## ordered AuScSe0.5S1.5 (Cm)
LDA results
CBM effective mass: 1.05 m₀

## ordered Mg0.5Cd0.5Te (P4/mmm)
HSEsol results
N(E) within ~0.2 eV of EF: 0.243 states/eV per atom
average Fermi velocity: 3.748 10⁵ m/s

## ordered LuSBr0.5I0.5 (Pmm2)
LDA results
E_f: -2.07 eV per atom

## RbH2I (Pmmn)
DD-r2SCANH results
calculated bandgap energy: 7.34 eV

## Zn5STe4 (R3m)
Stillinger-Weber (force field) results
atomic volume: 26.5 Å³ per atom

## PbAl4Sb4S (R3m)
r2SCAN results
atomic volume: 30.6 Å³ per atom

## Au2ZnSiTe4 (I-4)
r2SCAN results
E_f: -0.16 eV per atom

## TiVSeTe3 (P3m1)
r2SCAN results
calculated bandgap energy: 0.00 eV

## NiCuTe (F-43m)
WC results
E_f: -0.11 eV per atom

## PdNiAuIn (Pmmm)
SevenNet-0 (machine-learned potential) results
remark: doubtful: it relaxed to a cell whose proportions differ from the given one's by over 8%
lowest optical phonon frequency at Γ (imaginary shown as negative): 45.50 cm^-1

## NbPd2 (Immm), -1% biaxial strain in the (100) plane
OFR2 results
atomic volume: 15.2 Å³ per atom

## MgZrIrCo (F-43m), +3% biaxial strain in the (110) plane
r2SCAN results
atomic volume: 16.0 Å³ per atom